Simulation summary

atomistic model 4 of SiO2 on the basal planes of 4H-SiC, regular C-C bond with added F (charge -1; 0.2 Å into the 4H-SiC from the interface at the Si face (0001) of 4H-SiC; nearest its centre are H at 0.7 Å, C at 0.9 Å and C at 1.7 Å) in a stack by PBEsol on HSE06 geometries (remark: atoms' shifts narrowly missed their lab check; one small model of the interface; the passivant doesn't stay bonded at the defect) => initial-state C 1s binding-energy shift caused by the defect (one atom 0.9 Å from the defect's centre) -0.56 eV, initial-state C 1s binding-energy shift caused by the defect (one atom 1.7 Å from the defect's centre) -0.44 eV, initial-state C 1s binding-energy shift caused by the defect (one atom 1.9 Å from the defect's centre) -0.25 eV, initial-state C 1s binding-energy shift caused by the defect (one atom 2.4 Å from the defect's centre) -0.34 eV, initial-state Si 2p binding-energy shift caused by the defect (one atom 2.5 Å from the defect's centre) -0.51 eV, initial-state O 1s binding-energy shift caused by the defect (one atom 2.6 Å from the defect's centre) -0.64 eV